According to PBE+D3, BiCa2O2Br3 (space group Cmcm) (remark: or more) has an electron mass in the heaviest direction of 50 mₑ and a hole mass in the heaviest direction of 50 mₑ.